orthorhombic Au5FePd6 (Cmmm, #65), (010)-oriented surface, 17.9 Å thick by PBEsol => workfunction 5.30 eV
CsRbBr2F2 (I4mm), (110) surface, 11.8 Å film by HISS => ionization potential 7.15 eV
tetragonal LaNiP2V (I-4m2, #119), neutral La vacancy, supercell of 25 atoms by PBEsol+DMFT => maximum dynamically screened moment of a d shell in the paramagnetic state 0.616 μ_B, max. instantaneous d moment 1.951 μ_B
CrTe2I (C2/m), sheet, 1 layer by r2SCAN+D3(BJ) => formation energy -0.41 eV/atom
orthorhombic CaGa2Sr (Amm2, #38), (010)-oriented surface, 8.5 Å thick by HSE12 => workfunction 2.74 eV
orthorhombic CoNiPt2 (Pmm2, #25) by EAM (force field) => bulk modulus B_0 219 GPa
monoclinic Cd3MgO8Zn4 (Pm, #6), N on the O site (site 8 of 8), 1/16 substitution by TASK => net spin magnetisation per cell 1 μ_B, maximum local spin moment 0.578 μ_B
ThSi2-type Si2Y, Ag on the Si site, 12.5% Ag doping by PBEsol => DOS within ~0.4 eV of E_F 0.336 states/eV per atom
Ca3Au4Sn (R-3m), neutral Ca vacancy (8-fold site), 32-atom cell, from the pure elements by r2SCAN-L (remark: doubtful: it includes the strain energy of another functional's geometry) => energy of formation 2.07 eV
cubic Ga4Ni8VZr3 (Pm-3m, #221) by PBEsol => DOS within ~0.4 eV of E_F 0.698 states/eV per atom, ΔE_mix vs. Fm-3m VNi2Ga and Fm-3m ZrNi2Ga -11.45 meV/atom
orpiment (As2S3), Br on the S site (site 1 of 3), 1/24 substitution by r2SCAN+D3(BJ) => cell parameter a 4.185 angstrom, b lattice parameter 9.692 angstrom, unit-cell parameter c 12.26 angstrom, doped-site bond distance d_avg, averaged over the 2 nearest neighbours 2.780 angstrom, volume change per atom -0.551 %
monoclinic S2Se2SnV (P2/m, #10) by MS0 => DOS within ~0.2 eV of E_F 0.578 states/eV per atom, spin polarization around the Fermi energy 57.99 %, maximum local spin moment 1.419 μ_B